First-principles data

PBE predicts that the neutral Al self-interstitial in w-aluminum nitride (36-atom host supercell) has a largest shift of a host atom of 1.875 Å.
PBEsol predicts that a neutral C interstitial in Nb2CN [Pmmn] (32-atom cell) has a largest shift of a host atom of 0.430 Å.